When Si39BC39Sb (space group P1) is calculated with DFT (r2SCAN), the magnetization M is 0.0 μB/atom.